## Na2PdP2O7 (C2/c)
r2SCAN results
upper limit of the phonon spectrum: 1231 cm⁻¹
ω_LO,max at Γ: 1230 cm⁻¹
phonon band centre: 459 cm⁻¹
equivalent Debye temperature for the first phonon frequency moment: 881 K
maximum phonon gap: 136 cm⁻¹
zero-point energy correction: 85.4 meV/atom

## ordered Cd0.5Zn0.5O (Pmn2_1, No. 31)
r2SCAN results
upper limit of the phonon spectrum: 542 cm⁻¹
ω_LO,max at Γ: 539 cm⁻¹
phonon band centre: 284 cm⁻¹
equivalent Debye temperature for the first phonon frequency moment: 545 K
maximum phonon gap: 104 cm⁻¹
zero-point energy correction: 52.9 meV/atom

## La3Si2O8F (C2/c, No. 15)
r2SCAN results
upper limit of the phonon spectrum: 1019 cm⁻¹
ω_LO,max at Γ: 1019 cm⁻¹
phonon band centre: 391 cm⁻¹
equivalent Debye temperature for the first phonon frequency moment: 750 K
maximum phonon gap: 244 cm⁻¹
zero-point energy correction: 72.7 meV/atom

## manganese niobium oxide MnNbO3 (P-1, No. 2)
r²SCAN+U results
upper limit of the phonon spectrum: 718 cm⁻¹
ω_LO,max at Γ: 702 cm⁻¹
phonon band centre: 340 cm⁻¹
equivalent Debye temperature for the first phonon frequency moment: 652 K
maximum phonon gap: 0 cm⁻¹
zero-point energy correction: 63.2 meV/atom